Calculated properties

Within HSE06 on r²SCAN geometries, an O atom (bonded to 2 In, 1 Ga and 1 Zn; 3.99 Å from the defect) at an O vacancy holding one H (charge +1; as H on metal; the missing O was bonded to 1 In and 3 Zn; nearest metals Zn at 1.9 Å, Zn at 1.9 Å, Zn at 1.9 Å, In at 2.4 Å and Zn at 3.4 Å) in amorphous indium gallium zinc oxide with an atomic ratio of In:Ga:Zn = 1:1:4 (remark: such values missed their lab check; a learned potential made the glass) is found to have a ¹⁷O C_Q of 1.79 MHz.
An O atom (bonded to 2 In and 2 Zn; 3.53 Å from the defect) at interstitial H (charge +1; as a hydroxyl; nearest metals Zn at 2.6 Å, Zn at 2.6 Å, In at 2.8 Å, In at 2.9 Å and Ga at 3.2 Å) in InGaZnO4 in a low-density amorphous state at 5.24 g/cm³ was studied in HSE06 on r²SCAN geometries (remark: such values missed their lab check; a learned potential made the glass), where its ¹⁷O C_Q equals 3.28 MHz.